Computed values

According to r2SCAN meta-GGA, Y3NiPt2Sn3 (P-62m) has a first-neighbor distance r(Ni–Sn) of 2.69 Å, a first-neighbor distance r(Pt–Sn) of 2.86 Å and a first-neighbor distance r(Y–Pt) of 2.99 Å.

According to r2SCAN meta-GGA, Pd₂NiY₈ (C2/m) has a first-neighbor distance r(Y–Pd) of 2.79 Å and a first-neighbor distance r(Y–Ni) of 2.89 Å.

At the r2SCAN meta-GGA level, Zr₄SbN₂S (P-6m2) shows a first-neighbor distance r(Zr–N) of 2.30 Å, a first-neighbor distance r(Zr–S) of 2.69 Å and a first-neighbor distance r(Zr–Sb) of 2.96 Å.

At the r2SCAN meta-GGA level, Au₄Pd₄Zr (I4/mmm) shows a first-neighbor distance r(Zr–Pd) of 2.79 Å and a first-neighbor distance r(Pd–Au) of 2.82 Å.

At the r2SCAN meta-GGA level, Pt₂Fe (I4₁/amd) shows a shortest Pt–Pt distance of 2.69 Å and a first-neighbor distance r(Fe–Pt) of 2.70 Å.

At the r2SCAN meta-GGA level, Cu6CoGeS8 (F-43m) shows a first-neighbor distance r(Co–S) of 2.19 Å, a first-neighbor distance r(Cu–S) of 2.24 Å and a first-neighbor distance r(Ge–S) of 2.25 Å.

At the r2SCAN meta-GGA level, RbK₂GdAs₂O₈ (P-3m1) shows a first-neighbor distance r(As–O) of 1.65 Å, a first-neighbor distance r(Gd–O) of 2.27 Å, a first-neighbor distance r(K–O) of 2.54 Å and a first-neighbor distance r(Rb–O) of 3.10 Å.

At the r2SCAN+rVV10 level, Rb₄ClF₃ (Cmmm) shows a first-neighbor distance r(Rb–F) of 2.76 Å and a first-neighbor distance r(Rb–Cl) of 3.09 Å.

According to r2SCAN+rVV10, Fr₂H₂Se (C2/c) has a shortest H–H distance of 0.75 Å, a first-neighbor distance r(Fr–H) of 3.46 Å and a first-neighbor distance r(Fr–Se) of 3.65 Å.

According to r2SCAN+rVV10, C9H15CoNO7P2 (Cc) has a first-neighbor distance r(H–O) of 0.97 Å, a first-neighbor distance r(H–C) of 1.08 Å, a shortest C–C distance of 1.39 Å, a first-neighbor distance r(N–C) of 1.47 Å, a first-neighbor distance r(P–O) of 1.50 Å and a first-neighbor distance r(Co–O) of 2.03 Å.

According to r2SCAN meta-GGA, AmLaN₂ (R-3m) has a first-neighbor distance r(Am–N) of 2.51 Å and a first-neighbor distance r(La–N) of 2.63 Å.

According to r2SCAN meta-GGA, InNi₂P (Pmmn) has a first-neighbor distance r(Ni–P) of 2.20 Å and a first-neighbor distance r(Ni–In) of 2.70 Å.

At the r2SCAN meta-GGA level, Al₄Cu₂Hf₃ (C2/m) shows a first-neighbor distance r(Cu–Al) of 2.42 Å, a first-neighbor distance r(Hf–Cu) of 2.87 Å and a first-neighbor distance r(Hf–Al) of 2.89 Å.

At the r2SCAN meta-GGA level, Sn₃PtRu₂Mg₃ (P-62m) shows a first-neighbor distance r(Mg–Pt) of 2.63 Å, a first-neighbor distance r(Mg–Ru) of 2.74 Å and a first-neighbor distance r(Ru–Sn) of 2.85 Å.

At the r2SCAN meta-GGA level, GaNi₈Ca₃ (R3m) shows a shortest Ni–Ni distance of 2.40 Å, a first-neighbor distance r(Ni–Ga) of 2.77 Å and a first-neighbor distance r(Ca–Ni) of 2.78 Å.

According to r2SCAN+rVV10, Zr₂MnTl₂S₆ (C2/m) has a first-neighbor distance r(Zr–S) of 2.57 Å, a first-neighbor distance r(Mn–S) of 2.59 Å and a first-neighbor distance r(Tl–S) of 3.15 Å.